Computed values

crystal, space group, functional, remark, result
Nb2CoB4, "C2/m, monoclinic", DFT (r2SCAN), -, magnetic moment per atom 0.0 μ_B/atom
NbBeB, "P-6m2, hexagonal", DFT (r2SCAN), -, resistivity ρ at 300 K 16 μΩ cm
HgTe2O5, "P2_1/c, monoclinic", r2SCAN+rVV10, -, magnetic moment per atom 0.0 μ_B/atom
Ta2B2O7(C2O4), "Cm, monoclinic", DFT-PBE, -, E_form -2.2 eV atom⁻¹
AcGaO3, "R3m, rhombohedral", DFT (r2SCAN), -, ε∞ 4.08
CuInGeSe4, "I-4, tetragonal", DFT (r2SCAN), -, electron density-of-states effective mass 0.14 m₀; m*e along the lightest axis 0.14 m₀; m*e along the heaviest axis 0.16 m₀; vertical energy gap from the conduction band edge to the next band up 1.26 eV; hole DOS mass 1.27 m₀; effective hole mass mh* along the direction of smallest mass 0.88 m₀
Li2PtSi, "P4_2/mmc, tetragonal", "r2SCAN, for the best-conducting or the mean polarisation", -, energy of the first plasmon for the polarisation of highest conductivity or averaged over polarisations 3.35 eV
KAuBr3, "C2/m, monoclinic", "an independent-particle absorption spectrum (r2SCAN+rVV10, shifted to HSE06's gap)", on HSE06's gap, Δn at 589 nm 0.953; RI at 589 nm 1.47